Computed values

Q: What does r²SCAN+rVV10 give for the reaction NH3(g) → NH2* + H* (dissociative adsorption) at neighbouring atoms of two dimers in one row (bare Ge and bare Ge) on clean Si(001)-(2×1) surface (surface cell area 2.36 nm²)?
A: The d(N–Ge) at the TS (bond formed) is 1.94 angstrom, the d(H–Ge) at the TS (bond formed) is 1.70 angstrom, the d(N–H) at the TS (bond cleaved) is 1.66 angstrom and the lower bound on the imaginary mode frequency at the first-order saddle point is 930 cm-1.